## La₂ScAlO₆ in R3̄, rhombohedral, (0001) plane strained biaxially by +1.6%, remaining dimensions unchanged
PBE results
mean distance to the nearest neighbour: 2.073 Å
shortest distance from O to its first shell of neighbours: 1.961 Å
longest distance from O to its first shell of neighbours: 2.118 Å

## Nb3VO8 in Cmmm, -3% uniaxial strain along [010]
r2SCAN results
remark: not the ground state; doubtful: the result may have an error that comes from the set-up or the analysis
largest spin moment on one atom: 1.714 μB

## Zr3Ti4N7 in Immm
PET-OMat-S (machine-learned potential) results
shear modulus (Hill average): 135.1 GPa
Young's modulus (Hill average): 343.2 GPa
Poisson's ratio (Hill average): 0.271
longitudinal speed of sound in a polycrystal: 8.325 km/s
transverse speed of sound in a polycrystal: 4.668 km/s
elastic Debye temperature: 700.2 K

## Li2FeCoP2 in P-4m2
PET-OMat-S (machine-learned potential) results
elastic constant C44: 34.04 GPa

## InAgO in P4/mmm, tetragonal
SevenNet-l3i5 (machine-learned potential) results
shear modulus (Hill average): 11.92 GPa
Young's modulus (Hill average): 33.07 GPa
elastic constant C11: 51.19 GPa
elastic constant C12: 38.67 GPa
elastic constant C13: 44.93 GPa
elastic constant C33: 117.1 GPa

## ordered IrGe₀.₂₅Si₀.₇₅ in R3, rhombohedral
LDA results
remark: doubtful: it includes the strain energy of another functional's geometry
formation energy: -0.51 eV per atom

## TeI in Aea2
HSE06@PBE results
calculated smallest direct gap: 1.730 eV
measured: TeI (α, P-1): band gap = 1.3 eV (single crystal, electrical conductivity vs temperature)

## CuAc4HgGe2 in R-3m
PET-OMat-S (machine-learned potential) results
elastic constant C44: 16.84 GPa
Poisson's ratio (Hill average): 0.349
longitudinal speed of sound in a polycrystal: 2.776 km/s
transverse speed of sound in a polycrystal: 1.335 km/s
elastic Debye temperature: 143.9 K

## Ga₃Al₂As₃Sb₂ in I4̄m2, tetragonal
MS2 results
calculated smallest direct gap: 0.565 eV

## ordered Si₀.₅Ge₂.₅P₄ in Pm, monoclinic
AM05 results
formation energy: 0.21 eV per atom

## Ba₂HfTiO₆ in P4/mmm, tetragonal, at p = 1.5 GPa
PBEsol results
volume: 13.3 Å³ per atom

## HfNb₃O₈ in Immm, orthorhombic
LDA results
calculated band gap: 0.00 eV